At the r²SCAN level, a Zn atom (bonded to 5 O; 2.71 Å from the defect) at interstitial H (charge +1; as a hydroxyl; nearest metals Zn at 2.3 Å, Zn at 2.4 Å, Ga at 2.6 Å, Zn at 2.7 Å and Zn at 3.1 Å) in amorphous gallium zinc oxide with an atomic Ga:Zn ratio of 1:2 (remark: such values missed their lab check; a learned potential made the glass; includes a lasting rearrangement of the glass; the sign means little, as η is near 1) shows a C_Q(⁶⁷Zn) of 8.0 MHz and an EFG asymmetry parameter η of 0.92.
According to LAK on r2SCAN geometries, a Zn atom (bonded to 4 O; 3.64 Å from the defect) at an O vacancy holding two H (charge 0; as two H on metals; the missing O was bonded to 1 Ga and 3 Zn; nearest metals Ga at 1.8 Å, Zn at 2.0 Å, Zn at 2.7 Å, Zn at 2.8 Å and Zn at 3.1 Å) in amorphous Ga-Zn oxide (Ga:Zn = 1:5) (remark: such values missed their lab check; a learned potential made the glass) has a C_Q(⁶⁷Zn) of 33.9 MHz.
According to r²SCAN, a Zn atom (with a share of the trapped electrons; neighbours O at 1.95, 1.96 and 2.01 Å; nearest metal In at 2.77 Å; 2.07 Å from the defect) at an O vacancy (charge 0; the missing O was bonded to 2 In and 2 Zn; nearest metals In at 1.7 Å, Zn at 1.9 Å, Zn at 2.1 Å, In at 2.9 Å and Zn at 3.2 Å) in amorphous indium zinc oxide with an atomic In:Zn ratio of 1:5 (remark: such values missed their lab check; a learned potential made the glass; it may ionize in a larger cell) has a C_Q(⁶⁷Zn) of 13.1 MHz and an EFG asymmetry parameter η of 0.38.
According to HSE06 on r2SCAN geometries, a Zn atom (bonded to 4 O at 1.93 to 2.05 Å) in non-crystalline In–Ga–Zn oxide with [In]:[Ga]:[Zn] = 1:3:6 (defect-free, quenched sample 8) (remark: such values missed their lab check; a learned potential made the glass) has a C_Q(⁶⁷Zn) of -18.6 MHz.